Simulation summary

## gas-phase ion-pair formation e⁻ + SiF3(NHMe) → SiF2(NHMe)⁺ + F⁻ + e⁻
ωB97M-V//ωB97X-D3(BJ) results
remark: not checked against measurements
0 K thermochemical threshold energy: 10.87 eV